First-principles data

| Crystal | Space group | Case | Theory | Remark | CBM depth below vacuum [eV] | expt. |
|---|---|---|---|---|---|---|
| K2HgTe2 | C2/m | (010) surface, 14.1 Å film | r2SCAN+D3(BJ)-ATM | - | 2.76 | - |
| calcium oxide (CaO) | P6_3/mmc, #194 | (10-11)-oriented surface, 8.3 Å film | HISS | - | 2.44 | CaO (Fm-3m): electron affinity 1 eV |
| TeP2O6F2 | P-3 | sheet, 2 layers | PBEsol+D3(BJ) | - | 3.30 | - |
| chromium thiophosphate (CrPS4) | C2/m, #12 | nanosheet, 1 layer | r2SCAN+rVV10 | - | 4.70 | - |
| Rb2CoO3 | Cmce | (110) surface, 7.8 Å film | WC | not the ground state | 2.77 | - |
| CsAlTe2 | I4/mcm | (100) surface, 13.4 Å film | MGGAC | - | 2.65 | - |
| AgHg2BSe4 | I-4 | (100) surface, 11.5 Å film | DFT-r2SCAN | - | 4.90 | - |
| ordered Hg0.5Zn0.5Se | Pna2_1, #33 | (100)-oriented surface, 7.2 Å film | DFT-HSE06 | - | 4.18 | - |
| AlSiO3 | - | (10-10)-oriented slab, about 8 Å thick (on the ordered crystal's own axes) | mBEEF | - | 2.10 | - |
| ordered In0.5Al1.5NP | P3m1, #156 | (11-20)-oriented surface, 3.5 Å film | HSEsol | - | 3.61 | - |
| InSbSSe2 | P3m1, #156 | nanosheet, 1 layer | DFT (LDA) | doubtful | 4.54 | - |
| Rb2LiCrI6 | P-3m1 | (10-10) surface, 13.6 Å film | DFT-PBEsol | - | 3.99 | - |
| CdC4N2H4Cl2 | C2/m, #12 | (100)-oriented surface, 11.5 Å film | r2SCAN+SOC | - | 4.01 | - |
| CdSr2O3 | P-3m1, #164 | (10-10)-oriented surface, 6.1 Å film | DFT-PBEsol | doubtful: the cells may differ in a second way, such as a distortion that only some of them made, so their differences needn't come from the stated change | 2.85 | - |
| cesium magnesium iodide (CsMgI3) | P6_3/mmc, #194 | (10-10)-oriented surface, 21.1 Å film | DFT (LDA) | - | 2.32 | - |
| GaAlSSe2 | Cc | (010) surface, 17.2 Å film | PBEsol+D3(BJ) | - | 3.74 | - |